Calculated properties

r2SCAN+rVV10 run on Cs2S3 (Cmc21) finished: low-frequency dielectric constant = 7